First-principles data

Ga4TeSSe2 (space group P3m1) / PBE+D3(BJ) / lattice constant a 3.817 Å / lattice constant c 15.85 Å
HfTiGeSi3 (space group C2) / MACE-MPA-0 (machine-learned potential) / lowest optical phonon at the zone centre (negative if imaginary) 109.2 cm⁻¹
PbSnO3 (space group Cmcm), (110) surface, 12.4 Å film / r2SCAN / electron affinity 3.4 eV
WMoSeS3 (space group P3m1) / GFN1-xTB (tight binding) / volume 18 Å³/atom
Mg2Cd2ZnS3Se2 (space group P1) / PET-OMat-S (machine-learned potential) / energy of mixing from Cd4ZnS3Se2 and Mg4ZnS3Se2 in the Imm2 structure -0.142 meV/atom
WS2, substitutional Br on the S site (BrS) in a sheet, substituted fraction x = 1/24 / PBEsol (remark: doubtful) / work function 4.0 eV
NbTaN2 (space group Imm2) / PET-MAD-S 1.6 (machine-learned potential) / volume 11 Å³/atom
CaH2O2 (space group P-3m1), free-standing 2D crystal, 3 ML / r2SCAN+D3(BJ) / electron affinity 0.6 eV
InGaAlAs3 (space group P3m1), neutral Al vacancy, 24-atom cell, from the pure elements / PBEsol (remark: doubtful) / defect formation energy 3.4 eV
GeSiO4 (1 0 0) (space group Cmmm), 15.3 Å thick / MACE-MPA-0 (machine-learned potential) / surface energy 1.1 J/m2
SnLa3 (1 1 1) (space group Pm-3m), 5.8 Å thick / PBE / mean distance to the nearest neighbour 3.324 Å / distance between the film's outermost nuclei 2.752 Å / shortest distance between two atoms 3.324 Å
TiSi2C3 (space group P63mc) / HSE06 / calculated widest gap near the Fermi level 1.878 eV / calculated gap between filled and empty levels 1.878 eV
Sb4Se3Te3 (space group C2/m) / PBE / energy of formation -0.2 eV/atom
PdSe2 (space group Pa-3), substitutional Au on the Pd site (AuPd), substituted fraction x = 1/8 / WC (remark: doubtful: it includes the strain energy of another functional's geometry) / substitution energy 1.2 eV
AlGa2As2Sb (0 1 0) (space group Cm), 8.4 Å thick / PBE / ionization energy 4.9 eV
beta-HgS (space group F-43m), (110) surface, 12.5 Å film / HSE06 / electron affinity 4.9 eV